| crystal | system | method | remark | W 4f7/2 core-level binding energy (CLBE, from the surface's pre-adsorption vacuum level, aligned to one measured peak) [eV] |
|---|---|---|---|---|
| hydroxylated α-Al2O3(0001), with 15.3 bridging OH per nm² | W atom (in Cl3HOW; bonded to O and 3 Cl, and to 3 O of the surface) of the adsorbed product of the step O-WCl4* + H2O → O-WCl3(OH)* + HCl (earlier: WCl5 binds at O-H and loses Cl as HCl), coverage 0.73 per nm² | HSE06 ΔSCF on r2SCAN+rVV10 geometries | its lab check passed, but had no case like this; its calibration, in a metal, may not carry over; the product may have lower forms; about the mean of a spin-split line; less sure for a transition metal in a compound | 39.09 |